{"compound": "2H-MoSe₂", "system": "substitutional fluorine on the selenium site", "method": "DD-RSH-CAM", "dNN(F–Mo) at q = 0 [Å]": 2.13, "Δr(F) from the lattice site, q = 0 [Å]": 0.48}
{"compound": "F_S in free-standing monolayer 2H-MoS₂", "method": "HSE06", "remark": "such sites, shapes and spins missed their lab check", "minimum F–Mo distance for defect charge -1 [Å]": 2.06, "q_Bader(F), charge state -1 [e]": -0.75}